r2SCAN predicts that V_O defect in the interface region of SiO2 on Si(110) (in a-SiO2 0.2 Å from interface 1, at a site bound to 2 Si, Fermi energy at the Si valence-band edge, against the isolated O2 molecule) (remark: one site in one model; not checked against measurements) has a formation energy for a defect charge of +1 of 6.33 eV and a formation energy for a defect charge of 0 of 4.58 eV.

HISS gives interstitial H near the interfaces of HfO2 on an interfacial SiO2 layer on Si(001) (1.6 Å into the amorphous SiO2 from interface 1, the upper (001) face of Si against SiO2, bonded to 1 Si at charge +1, bonded to 1 Si at charge -1, Fermi level at the VBM of Si, against H2 molecules) (remark: one site in one model; probably a metastable form; not converged with the cell's size; not checked against measurements) a formation energy for a defect charge of +1 of 0.79 eV.

rev-vdW-DF2 predicts that CH3CHCH* on Co(0001) (remark: this method missed its lab check) has a formation energy with CH4(g) and H2(g) as reference states of 2.21 eV.

HSE06 (relaxed in HSE06) predicts that N on O's site in amorphous In-Zn oxide (In:Zn = 1:5) (at an O site originally bonded to Zn at 1.93 Å, Zn at 1.99 Å, Zn at 2.04 Å, Zn at 2.07 Å, Fermi level at the conduction band minimum, against ½N2 and ½O2) (remark: a learned potential made the glass; not checked against measurements, and a related check on crystals missed; one site in one model) has an energy of formation for charge state +1 of 4.98 eV, an energy of formation for charge state 0 of 4.92 eV and an energy of formation for charge state -1 of 4.44 eV.

optB88-vdW//rev-vdW-DF2 gives cyclo[CH(Si)CHCHCHCH] adsorbed on Ni/Si-terminated NiSi(010) (axes b < a < c) (remark: the same calculation in rev-vdW-DF2 missed its lab check) a formation energy taking SiH4(g), CH4(g) and H2(g) as reference states of 4.57 eV.

r2SCAN gives interstitial F in amorphous In-Ga-Zn oxide (In:Ga:Zn = 2:1:3) (at a site where it rests at charge -1 as a fluoride ion, with F bonded to Ga at 1.89 Å, Ga at 2.12 Å, Fermi level at the conduction band minimum, against ½F2) (remark: a learned potential made the glass; not checked against measurements; one site in one model) an energy of formation for charge state -1 of -3.01 eV.

r2SCAN predicts that an interstitial O2 molecule in amorphous Ga-Zn oxide (Ga:Zn = 5:1) (at a site beside a void where it rests at charge 0 as a triplet O2 molecule, with O bonded to no metal, and O bonded to no metal, Fermi level at the conduction band minimum, against O2 gas) (remark: a learned potential made the glass; not checked against measurements, and a related check on crystals missed; without dispersion; one site in one model) has an energy of formation for charge state 0 of 0.55 eV, an energy of formation for charge state -1 of -0.43 eV and an energy of formation for charge state -2 of -1.05 eV.

rev-vdW-DF2 predicts that adsorbed Co(CH2CHCH)(CO)3 on Al/Co-terminated CoAl(110) (remark: this method missed its lab check; the program warned about an electronic state; some starts fell apart, so it may be short-lived) has a formation energy referenced to solid Co and gas-phase CH4, H2O and H2 of 6.06 eV.

rev-vdW-DF2 predicts that Ru(cyclo[CCHCHCHCH]) adsorbed on Ru(0001) precovered with 3.9 N per nm² (1.02 nm² cell) (remark: this method missed its lab check on clean surfaces; the layer rearranges into a higher form than its reference, and a lower one may exist; the search may have missed a lower arrangement of the layer) has an energy of formation from Ru(s), CH4(g) and H2(g) of 6.10 eV.

r2SCAN predicts that interstitial H near the interface of amorphous HfO2 on amorphous InGaZn4O7 (1.6 Å into the amorphous InGaZn4O7 from interface 2, bonded to 1 O at charge +1, bonded to 1 Hf + 2 Zn at charge -1, Fermi level at the VBM of amorphous InGaZn4O7, against H2 molecules) (remark: one site in one model; its depth differs with its charge; not checked against measurements) has a formation energy for a defect charge of -1 of 3.27 eV.

HSE06 predicts that interstitial H near the interface of amorphous HfO2 on amorphous In2O3 (5.4 Å into the amorphous HfO2 from interface 2, bonded to 1 O at charge +1, bonded to 2 Hf at charge -1, Fermi level at the VBM of amorphous In2O3, against H2 molecules) (remark: one site in one model; not checked against measurements) has a formation energy for a defect charge of +1 of -3.11 eV, a formation energy for a defect charge of 0 of 2.47 eV and a formation energy for a defect charge of -1 of 3.78 eV.

r2SCAN+rVV10//rev-vdW-DF2 predicts that atomic Ni adsorbed on Al/Ni-terminated NiAl(110) precovered with 5.3 Al(CH3) per nm² (0.94 nm² cell) (remark: the same calculation in rev-vdW-DF2 missed its lab check on clean surfaces) has a formation energy with solid elemental Ni as reference of -0.41 eV and a shift in adsorption energy vs. the clean surface (positive if weaker) of -1.61 eV.

HSE06 gives amorphous indium zinc oxide (In:Zn = 1:2 in atomic ratio) with interstitial chlorine (at a site where it rests at charge -1 as a chloride ion, with Cl bonded to Zn at 2.30 Å, Zn at 2.43 Å, Zn at 2.46 Å, In at 2.92 Å, Fermi level at the conduction band minimum, against ½Cl2) (remark: a learned potential made the glass; not checked against measurements; one site in one model; includes a lasting rearrangement of the glass) an energy of formation for charge state -1 of -0.38 eV.

DD-PBE0 gives O-site N in amorphous In-Zn mixed oxide ([In]:[Zn] = 1:3) (O site with nearest neighbors before doping at 1.96, 1.96, 1.99 Å (Zn) and 2.18 Å (In), E_C − E_F = 0, energies referred to ½N2 and ½O2) (remark: a learned potential made the glass; not checked against measurements, and a related check on crystals missed; one site in one model; may include the glass's own relaxation) an energy of formation for charge state +1 of 5.92 eV and an energy of formation for charge state -1 of 4.03 eV.

RPBE//rev-vdW-DF2 gives SiI adsorbed on the (111) facet of NiSi2 with Si as the terminating layer (remark: the same calculation in rev-vdW-DF2 missed its lab check) a formation energy taking SiH4(g), HI(g) and H2(g) as reference states of -0.55 eV.

r2SCAN predicts that a substitutional fluorine impurity (F_O) in low-density (5.24 g cm⁻³) amorphous InGaZnO4 (site bonds in the undoped host: Ga–O 1.83 Å, Zn–O 1.98 Å, In–O 2.05 Å, E_F = E_VBM + E_g, atomic references ½F2 and ½O2) (remark: a learned potential made the glass; not checked against measurements; one site in one model) has an energy of formation for charge state +1 of -0.98 eV.

HSE06 predicts that self-trapped holes (peroxide, charge state +2) in amorphous In-Zn-O (In:Zn = 1:1) (on atoms within a few Å of an O site at the top of the valence band, originally bonded to Zn at 1.95 Å, Zn at 1.97 Å, Zn at 2.00 Å, In at 2.23 Å, Fermi level at the conduction band minimum, against the perfect film) (remark: a learned potential made the glass; not checked against measurements, and a related check on crystals missed; one site in one model) has an energy of formation for charge state +2 of 2.84 eV.

rev-vdW-DF2 predicts that a single Rh atom adsorbed on Rh(111) with 11.9 preadsorbed O atoms per nm² (cell cross-section 1.01 nm^2) (remark: this method missed its lab check on clean surfaces) has a formation energy with solid elemental Rh as reference of 1.30 eV and a shift in adsorption energy vs. the clean surface (positive if weaker) of -0.25 eV.

r2SCAN+rVV10//rev-vdW-DF2 gives Nb(CH3O)4 adsorbed on the (10-12) facet of NbSi2 with Si as the terminating layer (remark: the same calculation in rev-vdW-DF2 missed its lab check; some starts fell apart, so it may be short-lived) a formation energy referenced to solid Nb and gas-phase CH4, H2O and H2 of -0.16 eV.

RPBE//rev-vdW-DF2 predicts that Ir(111) with adsorbed SiHOC(CH3)(CHC(CH3)(O)) (remark: the same calculation in rev-vdW-DF2 missed its lab check) has a formation energy relative to CH4(g), H2O(g), SiH4(g) and H2(g) of 4.78 eV.

r2SCAN gives oxygen vacancy near the a-HfO2/a-Al2O3 interface (mixed Al/Hf coordination (1 Al, 2 Hf), 1.7 Å inside a-HfO2 from interface 2, E_F at the top of the a-HfO2 valence band, μ set by molecular O2) (remark: one site in one model; not converged with the cell's size; not checked against measurements) a formation energy for a defect charge of -1 of 10.92 eV.

RPBE//rev-vdW-DF2 predicts that CH3CH(CH)NCHCNC(CH2)CH2* on Ni(111) (remark: the same calculation in rev-vdW-DF2 missed its lab check) has a formation energy taking CH4(g), NH3(g) and H2(g) as reference states of 12.45 eV.

optB88-vdW//rev-vdW-DF2 predicts that CCHCHCHC/θ-CuAl2(001) (Al-terminated) (remark: the same calculation in rev-vdW-DF2 missed its lab check) has a formation energy with CH4(g) and H2(g) as reference states of 5.75 eV.

r2SCAN+rVV10//rev-vdW-DF2 predicts that CH* on Cu(111) (remark: the same calculation in rev-vdW-DF2 missed its lab check) has a formation energy with CH4(g) and H2(g) as reference states of 2.43 eV.